DFT-r2SCAN predicts that niobium at the coincidence-lattice interface of rhodium (111) with the titanium-terminated (111) face of TiN (one solute per 1.00 nm² of interface, lattice-matched at 16:13 surface cells with a 13.9° twist, mismatch strain of -0.4% and -0.4% taken up by TiN) (remark: this method missed its lab check; an idealized interface, with no sites tried inside the TiN; the conductor would break within itself first) has a Rice-Wang strengthening energy per solute atom (positive = strengthening, negative = embrittling), solute remaining on the TiN surface of 3.20 eV and a solute-induced change in the work of separation per unit area, with the solute left on the TiN fracture surface of 0.51 J/m^2.
DFT-r2SCAN predicts that Ga at the Cu/β-Si$_3$N$_4$ coincidence phase boundary, (111) plane of Cu against (0001) plane of β-Si$_3$N$_4$ (one solute per 0.50 nm² of interface, lattice-matched at 9:1 surface cells with a 0° twist, mismatch strain of -0.3% and -0.3% taken up by Si$_3$N$_4$) (remark: this method missed its lab check; an idealized interface, with no sites tried inside the Si3N4; the fracture surfaces are metastable; may not be fully relaxed; the conductor would break within itself first; holds only for this coverage, as the guest rebuilds the face; includes a transfer of charge that parted faces wouldn't have) has a Rice-Wang strengthening energy per solute atom (positive = strengthening, negative = embrittling), solute remaining on the Si$_3$N$_4$ surface of -0.93 eV and a solute-induced change in the work of separation per unit area, with the solute left on the Si$_3$N$_4$ fracture surface of -0.30 J/m^2.
DFT-r2SCAN gives N at the coincidence interface of Cu(111) with Mo(110) (one solute atom per 1.11 nm², matched at 10:8 surface cells, rotated by 5.3°, Mo strained by 0.3% and -1.7%) (remark: this method missed its lab check; an idealized interface, with no sites tried inside the Mo; the conductor would break within itself first) a Rice-Wang change in work of separation per solute atom, solute on the Cu fracture surface (negative if embrittling) of 1.57 eV and a change in work of separation per unit area (solute on the Cu fracture surface) of 0.23 J/m^2.
DFT-PBEsol gives Ag at the coincidence interface of Mo(110) with Ti(0001) (one solute atom per 1.05 nm², matched at 15:14 surface cells, rotated by 0.4°, Ti strained by 1.4% and -0.6%) (remark: the same calculation in r2SCAN missed its lab check; an idealized interface, with no sites tried inside the Ti; the partner has distorted; a lower, rearranged form isn't counted) a Rice-Wang change in work of separation per solute atom, solute on the Ti fracture surface (negative if embrittling) of -1.36 eV.
RPBE predicts that RhAl(110)/SiO$_2$(0001) coincidence interface (α-quartz, O-terminated), Cu on Al site (one solute per 1.25 nm² of interface, lattice-matched at 10:6 surface cells with a 0° twist, mismatch strain of 0.9% and -1.1% taken up by SiO$_2$) (remark: the same calculation in r2SCAN missed its lab check; an idealized interface, with no sites tried inside the SiO2; the partner has distorted; the conductor would break within itself first; the fracture surfaces are metastable; the bare oxygen-rich face may have a lower form) has a Rice-Wang strengthening energy per solute atom (positive = strengthening, negative = embrittling), solute remaining on the RhAl surface of -1.36 eV.
RPBE predicts that Pd at the coincidence interface of Cu(111) with N-terminated wurtzite AlN(000-1) (one solute atom per 0.72 nm², matched at 13:9 surface cells, rotated by 13.9°, AlN strained by -2.2% and -2.2%) (remark: the same calculation in r2SCAN missed its lab check; an idealized interface, with no sites tried inside the AlN; the cell's two interfaces act on each other across the thin layer; the fracture surfaces are metastable; the conductor would break within itself first) has a Rice-Wang change in work of separation per solute atom, solute on the Cu fracture surface (negative if embrittling) of -0.15 eV.
RPBE predicts that S on the Al site at the coincidence interface between RuAl(110) and N-terminated TiN(111) (one solute per 1.64 nm² of interface, lattice-matched at 13:21 surface cells with a 11.3° twist, mismatch strain of 1.7% and -1.2% taken up by TiN) (remark: the same calculation in r2SCAN missed its lab check; an idealized interface, with no sites tried inside the TiN) has a Rice-Wang strengthening energy per solute atom (positive = strengthening, negative = embrittling), solute remaining on the TiN surface of 2.19 eV.
DFT-PBEsol predicts that Mn substituting for Al at the Σ7 (321)[-111] symmetric tilt grain boundary in CsCl-type RuAl (one solute atom per 1.00 nm²) (remark: not checked against measurements) has a Rice-Wang change in cleavage work per impurity atom (negative when embrittling), impurity at its minimum-energy site on either cleaved surface of 0.43 eV.
DFT-PBEsol gives chromium at the coincidence interface joining Ru(0001) to β-Si$_3$N$_4$(0001) (one solute per 1.58 nm² of interface, lattice-matched at 25:3 surface cells with a 30° twist, mismatch strain of 2.6% and 2.6% taken up by Si$_3$N$_4$) (remark: the same calculation in r2SCAN missed its lab check; an idealized interface, with no sites tried inside the Si3N4; the fracture surfaces are metastable) a Rice-Wang change in work of separation per solute atom, solute on the Ru fracture surface (negative if embrittling) of -0.26 eV.
RPBE predicts that interstitial H at the coincidence interface of Al3Sc(111) with O-terminated α-quartz SiO2(0001) (one solute atom per 0.87 nm², matched at 3:4 surface cells, rotated by 30°, SiO2 strained by 1.7% and 1.7%) (remark: the same calculation in r2SCAN missed its lab check; an idealized interface, with no sites tried inside the SiO2; the partner has distorted; a lower structure may exist; on the faces it's nearly two separate defects; the conductor would break within itself first; the fracture surfaces are metastable; the bare oxygen-rich face may have a lower form) has a Rice-Wang strengthening energy per solute atom (positive = strengthening, negative = embrittling), solute remaining on the Al$_3$Sc surface of -0.24 eV.
DFT-PBEsol gives Co substituting for Al at the coincidence interface of RuAl(110) with Ta-terminated WC-type TaN(0001) (one solute atom per 1.51 nm², matched at 6:10 surface cells, rotated by 24.7°, TaN strained by 1.6% and -0.5%) (remark: the same calculation in r2SCAN missed its lab check; an idealized interface, with no sites tried inside the TaN; the conductor would break within itself first) a Rice-Wang strengthening energy per solute atom (positive = strengthening, negative = embrittling), solute remaining on the TaN surface of 2.15 eV.
DFT-PBEsol predicts that V-segregated Mo(001)/TiN(001) coincidence interface (one solute per 0.79 nm² of interface, lattice-matched at 8:9 surface cells with a 45° twist, mismatch strain of -0.7% and -0.7% taken up by TiN) (remark: the same calculation in r2SCAN missed its lab check; an idealized interface, with no sites tried inside the TiN) has a Rice-Wang strengthening energy per solute atom (positive = strengthening, negative = embrittling), solute remaining on the TiN surface of 3.88 eV.
RPBE gives Ti at the bcc W Σ9 (114)[1$\bar{1}$0] symmetric tilt GB (solute concentration at the boundary of 1 atom/0.85 nm²) (remark: only its sign in r2SCAN was checked against measurements) a Rice-Wang change in cleavage work per impurity atom (negative when embrittling), impurity at its minimum-energy site on either cleaved surface of -0.09 eV.
rev-vdW-DF2 predicts that Sn substituting for Al at the coincidence interface of Al-terminated θ-CuAl2(001) with two sheets of graphene (interfacial area of 1.08 nm² per solute, 3:20 surface-cell matching, rotated 15°, strains of 3.5% and -0.4% applied to the graphene) (remark: the same calculation in r2SCAN missed its lab check; an idealized interface, with no sites tried inside the graphene) has a Rice-Wang strengthening energy per solute atom (positive = strengthening, negative = embrittling), solute remaining on the CuAl$_2$ surface of -0.13 eV.
RPBE gives CuAl$_2$ (θ phase) (211) twin boundary with Mo on Al sites (solute concentration at the boundary of 1 atom/0.74 nm²) (remark: not checked against measurements) a Rice-Wang ΔW$_{sep}$ per solute, no solute migration to a better surface site after cleavage (< 0 embrittling) of 1.54 eV.
DFT-r2SCAN predicts that interstitial F at the Σ11 (113)[1$\bar{1}$0] symmetric tilt grain boundary in fluorite CoSi$_2$ (solute concentration at the boundary of 1 atom/0.94 nm²) (remark: not checked against measurements; it's nearly two separate defects in one place; on the faces it's nearly two separate defects; the host has moments that may be an artifact; the fracture surfaces are metastable) has a Rice-Wang ΔW$_{sep}$ per solute, no solute migration to a better surface site after cleavage (< 0 embrittling) of -1.26 eV, a Δ(2γ_int), solute left at its as-cleaved site of -0.22 J/m^2 and a free-surface segregation energy from its most stable form, which pushes one Co off its site into an interstice, in bulk CoSi2 (negative if bound) (solute left where the cleavage finds it) of -3.02 eV.
DFT-PBEsol predicts that yttrium impurity at the CSL Σ5 (310)[001] symmetric tilt boundary in fcc copper (solute concentration at the boundary of 1 atom/0.81 nm²) (remark: only its sign in r2SCAN was checked against measurements) has a Rice-Wang ΔW$_{sep}$ per solute, no solute migration to a better surface site after cleavage (< 0 embrittling) of 0.32 eV.
RPBE predicts that Ru substituting for Sc at the Σ3 (112)[1-10] symmetric tilt grain boundary in L12 Al3Sc (one solute atom per 1.64 nm²) (remark: not checked against measurements; the cut leaves faces that lie above the crystal's plain ones) has a Rice-Wang change in cleavage work per impurity atom (negative when embrittling), impurity at its minimum-energy site on either cleaved surface of -0.42 eV.
DFT-r2SCAN gives F at the bcc Mo Σ5 (210)[001] symmetric tilt GB (solute concentration at the boundary of 1 atom/0.89 nm²) (remark: only its sign was checked against measurements) a Rice-Wang ΔW$_{sep}$ per solute, no solute migration to a better surface site after cleavage (< 0 embrittling) of -3.10 eV and a Δ(2γ_int), solute left at its as-cleaved site of -0.56 J/m^2.
DFT-r2SCAN predicts that O in bcc Ta at the Σ = 3 symmetric tilt boundary, GB plane (112), rotation axis [1$\bar{1}$0] (solute concentration at the boundary of 1 atom/0.80 nm²) (remark: only its sign was checked against measurements; the host has moments that may be an artifact) has a Rice-Wang change in cleavage work per impurity atom (negative when embrittling), impurity at its minimum-energy site on either cleaved surface of -0.93 eV and a change in work of separation per unit area (solute at its most stable site on either fracture surface) of -0.19 J/m^2.
DFT-PBEsol gives Ru substituting for W at the (211) twin boundary in C11b WSi2 (one solute atom per 0.85 nm²) (remark: not checked against measurements) a Rice-Wang change in cleavage work per impurity atom (negative when embrittling), impurity at its minimum-energy site on either cleaved surface of -1.14 eV.
DFT-PBEsol predicts that Ta at the Ir/β-Si$_3$N$_4$ coincidence phase boundary, (111) plane of Ir against (0001) plane of β-Si$_3$N$_4$ (one solute per 1.60 nm² of interface, lattice-matched at 25:3 surface cells with a 30° twist, mismatch strain of 3.2% and 3.2% taken up by Si$_3$N$_4$) (remark: the same calculation in r2SCAN missed its lab check; an idealized interface, with no sites tried inside the Si3N4; the fracture surfaces are metastable; includes a transfer of charge that parted faces wouldn't have) has a Rice-Wang strengthening energy per solute atom (positive = strengthening, negative = embrittling), solute remaining on the Si$_3$N$_4$ surface of 3.22 eV.
RPBE predicts that an interstitial B atom at the TiN(111)/C54-TiSi$_2$(001) coincidence interface with N termination on the TiN side (solute density one per 1.38 nm², 7:19 coincidence cell, 4.2° rotation, TiN strained by -3.1% and -3.6%, cell setting with a shortest and c longest) (remark: the same calculation in r2SCAN missed its lab check; an idealized interface, with no sites tried inside the TiN; may depend strongly on the coverage; the host has moments that may be an artifact; the conductor would break within itself first; the fracture surfaces are metastable) has a Rice-Wang strengthening energy per solute atom (positive = strengthening, negative = embrittling), solute remaining on the TiN surface of -2.40 eV.
DFT-r2SCAN gives Ti-segregated W(001)/TiN(001) coincidence interface (one solute per 0.80 nm² of interface, lattice-matched at 8:9 surface cells with a 45° twist, mismatch strain of -0.2% and -0.2% taken up by TiN) (remark: this method missed its lab check; an idealized interface, with no sites tried inside the TiN) a Rice-Wang strengthening energy per solute atom (positive = strengthening, negative = embrittling), solute remaining on the TiN surface of 3.38 eV and a solute-induced change in the work of separation per unit area, with the solute left on the TiN fracture surface of 0.67 J/m^2.